DFT results

We ran PBEsol on TlYTe2 (R-3m) and found that its ΔEf is -1.03 eV atom⁻¹.